DFT results

NbMoC2 in P-6m2 was studied in hybrid DFT (HSE06) (remark: doubtful: it includes the strain energy of another functional's geometry), where its configurational energy (P-62m ordering taken as zero) equals -16.34 meV per atom.